crystal & symmetry & case & functional & volume [Å³/atom] \\
\hline
Bi4Sb2S3 & P-3m1 & +1.5% biaxial strain in the (0001) plane & LDA & 27.1 \\
TiAg2 & #139 & - & r²SCAN & 16.9 \\
HfTi3Ga2 & #164 & - & MACE-MPA-0 (machine-learned potential) & 17.0 \\
ScSb3Se4S2 & #6 & - & r2SCAN+D3(BJ)-ATM & 26.1 \\